compound, symmetry, case, method, result
Cd5STe4, Cm, "P substituting for Te (site 2 of 4), 1 in 12", DFT-PBEsol, calculated gap between filled and empty levels 0.000 eV; calculated widest gap near the Fermi level 0.207 eV
Ni₄Ti₃Si₄, C2/m, "V_{Ti}⁰ (13-fold site), supercell size: 33 atoms", r²SCAN+rVV10, calculated gap between filled and empty levels 0.000 eV